Simulation summary

Q: What does r2SCAN meta-GGA give for a (10-3)-oriented surface of Ni4Ge3Si (space group P2_1/m) (NM calculation)?
A: The surface energy is 1.51 J/m².

Task: estimate the r2SCAN meta-GGA result for a (101)-oriented surface of MnFe8 (space group I4/mmm).
Answer: surface energy 2.33 J/m²

Task: estimate the r2SCAN+rVV10 result for the (100) surface of BaLaZnTe3 (space group Pnma).
Answer: surface energy 0.52 J/m²

Task: estimate the r2SCAN+rVV10 result for a (100)-oriented surface of LaNi4Bi12 (space group Im-3) (NM calculation).
Answer: surface energy 0.61 J/m²

Task: estimate the r2SCAN meta-GGA result for a (011)-oriented surface of karrooite (magnesium dititanate) (space group Cmcm).
Answer: surface energy 1.05 J/m²

Task: estimate the r2SCAN+rVV10 result for a (10-1)-oriented surface of TeS4O14 (space group P2_1/c).
Answer: surface energy 0.20 J/m²

Q: What does r2SCAN meta-GGA give for a (310)-oriented surface of Lu2Ag2Sn (space group P4/mbm)?
A: The surface energy is 1.06 J/m².

Task: estimate the r2SCAN meta-GGA result for a (116)-oriented surface of Mg7Au2In (space group I4/mmm).
Answer: surface energy 0.81 J/m²